LiMgPtPb intermetallic (F-43m, #216) by LDA+SOC → density of states within about 0.2 eV of the Fermi level 0.273 states/eV per atom